r²SCAN gives a (116) slab of chalcopyrite BeGeP2 an E_surf of 1.23 J m-2.
r²SCAN gives the (010) surface of CaFeO3 [Pnma] an E_surf of 1.21 J m-2.
r2SCAN+rVV10 gives a (331) slab of rock-salt SiTe an E_surf of 0.47 J m-2.
r2SCAN+rVV10 predicts that a (100) slab of calcium ferrite-type Al2CaO4 has an E_surf of 1.69 J m-2.
r²SCAN gives a (130) slab of orthorhombic AlTi4N2 [#63] an E_surf of 1.85 J m-2.
r²SCAN gives a (100) slab of cubic Bi5AgS8 [#216] an E_surf of 0.26 J m-2.
GGA-PBEsol predicts that a (111) slab of orthorhombic Ni2La3Ge2 [#57] (no spin) has an E_surf of 1.08 J m-2.
r²SCAN gives the (311) surface of ThMg2 [Fd-3m] an E_surf of 1.04 J m-2.
r²SCAN gives a (110) slab of cubic CdFe2 [#227] an E_surf of 1.52 J m-2.
r²SCAN gives the (0001) surface of Nd2Th3 [R-3m] an E_surf of 0.77 J m-2.
r²SCAN predicts that a (101) slab of orthorhombic Sn3Ti2 [#64] has an E_surf of 1.06 J m-2.
r²SCAN predicts that the (100) surface of Fe13Pt3 [Amm2] has an E_surf of 2.39 J m-2.
r2SCAN+rVV10 gives a (021) slab of beta-MgSO4 an E_surf of 0.71 J m-2.
r²SCAN predicts that a (010) slab of B33 NiHf (no spin) has an E_surf of 1.81 J m-2.
r2SCAN+rVV10 gives a (101) slab of tetragonal InPd2O4 [#88] an E_surf of 1.88 J m-2.
r2SCAN+rVV10 predicts that a (10-14) slab of rhombohedral SnLa2Se [#166] has an E_surf of 0.71 J m-2.
r²SCAN predicts that a (110) slab of orthorhombic BiTi3 [#63] has an E_surf of 0.93 J m-2.
r²SCAN predicts that a (21-31) slab of hexagonal CuScSi [#189] has an E_surf of 1.75 J m-2.
r²SCAN gives the (01-11) surface of Ta3Mn7FeAl [P3m1] an E_surf of 2.43 J m-2.
r²SCAN gives a (211) slab of CsCl-type GaRu an E_surf of 2.16 J m-2.
r2SCAN+rVV10 predicts that the (10-10) surface of BaSnF6 [R-3] has an E_surf of 0.50 J m-2.
r²SCAN gives the (111) surface of antiperovskite Sc3InN [Pm-3m] an E_surf of 1.80 J m-2.
r2SCAN+U predicts that a (201) slab of orthorhombic Ni3O4 [#65] has an E_surf of 1.23 J m-2.
r2SCAN+rVV10 gives a (010) slab of orthorhombic SnZnN2 [#33] an E_surf of 1.84 J m-2.